First-principles data

optB86b-vdW gives fcc titanium an elastic constant C44 of 58.06 GPa. PET-OMat-S (machine-learned potential) predicts that rhombohedral Co1 Mo4 Ru1 in R-3m has an elastic constant C44 of 29.36 GPa. PET-OMAD-S (machine-learned potential) gives tetragonal C1 Mo1 N1 Zr1 in P4/mmm (lattice fixed to that of HfZrCN) an elastic constant C44 of 90.80 GPa, a Poisson's ratio (Hill average) of 0.263, a longitudinal speed of sound in a polycrystal of 6.845 km/s, a transverse speed of sound in a polycrystal of 3.882 km/s and an elastic Debye temperature of 561.2 K. PBEsol gives rhombohedral zinc tin nitride in R3m an elastic constant C44 of 50.78 GPa. MACE-MPA-0 (machine-learned potential) predicts that tetragonal Ge1 Ir2 Si2 in I4/mmm has an elastic constant C44 of 37.70 GPa. PBEsol predicts that Rb2NiO2 in I4/mmm has an elastic constant C44 of 9.42 GPa, a largest spin moment on one atom of 1.191 μB, a Poisson's ratio (Hill average) of 0.302, a longitudinal speed of sound in a polycrystal of 3.408 km/s, a transverse speed of sound in a polycrystal of 1.814 km/s and an elastic Debye temperature of 215.1 K. PET-MAD-S 1.6+D3(BJ) (machine-learned potential) predicts that ilmenite-type MgGeO3 in R-3 has an elastic constant C44 of 92.44 GPa, a Poisson's ratio (Hill average) of 0.256, a longitudinal speed of sound in a polycrystal of 8.127 km/s, a transverse speed of sound in a polycrystal of 4.656 km/s and an elastic Debye temperature of 724.2 K. In experiments on it, the longitudinal speed of sound is 7.97 km/s (ilmenite structure, polycrystal) and the transverse speed of sound is 4.21 km/s (ilmenite structure, polycrystal). PBE+D3 gives tetragonal ordered Ca₂Sb₀.₅As₀.₅ in I4mm an elastic constant C44 of 26.26 GPa, a Poisson's ratio (Hill average) of 0.187, a longitudinal speed of sound in a polycrystal of 4.746 km/s, a transverse speed of sound in a polycrystal of 2.944 km/s and an elastic Debye temperature of 314.0 K. PBEsol gives tetragonal As3 Ga1 In2 in I-4m2 an elastic constant C44 of 39.31 GPa, a Poisson's ratio (Hill average) of 0.283, a Vickers hardness (empirical estimate) of 4.538 GPa, a longitudinal speed of sound in a polycrystal of 4.245 km/s, a transverse speed of sound in a polycrystal of 2.336 km/s and an elastic Debye temperature of 260.5 K. SevenNet-0 (machine-learned potential) gives tetragonal F3 H1 K4 in P4/mmm an elastic constant C44 of 11.64 GPa. PET-OMAD-S (machine-learned potential) predicts that HfTiNbN3 in P3m1 has an elastic constant C44 of 195.9 GPa, a Poisson's ratio (Hill average) of 0.280, a longitudinal speed of sound in a polycrystal of 6.962 km/s, a transverse speed of sound in a polycrystal of 3.849 km/s and an elastic Debye temperature of 584.6 K. optB86b-vdW predicts that face-centered cubic palladium has an elastic constant C44 of 69.22 GPa. Measurements on Pd (Fm-3m) find a C44 of 71.73 GPa (cubic, single crystal, 300 K). PBE predicts that cubic ordered Mg₀.₇₅Zn₀.₂₅Se in P-43m (lattice fixed to that of ZnCd₃Se₄) has an elastic constant C44 of 24.84 GPa, a Poisson's ratio (Hill average) of 0.269, a longitudinal speed of sound in a polycrystal of 4.197 km/s, a transverse speed of sound in a polycrystal of 2.360 km/s and an elastic Debye temperature of 257.1 K. PET-OMat-S+D3(BJ) (machine-learned potential) predicts that trigonal Ga3 In1 N6 Sc2 in P3m1 has an elastic constant C44 of 102.9 GPa, a Poisson's ratio (Hill average) of 0.253, a longitudinal speed of sound in a polycrystal of 7.439 km/s, a transverse speed of sound in a polycrystal of 4.278 km/s and an elastic Debye temperature of 643.0 K. PBEsol predicts that cubic ordered MgTe₀.₂₅Se₀.₇₅ in P-43m has an elastic constant C44 of 20.61 GPa, a Poisson's ratio (Hill average) of 0.357, a longitudinal speed of sound in a polycrystal of 4.292 km/s, a transverse speed of sound in a polycrystal of 2.025 km/s and an elastic Debye temperature of 223.8 K. PET-OMAD-S (machine-learned potential) gives rhombohedral ordered Cs₀.₅Na₀.₅Cl in R-3m an elastic constant C44 of 13.54 GPa.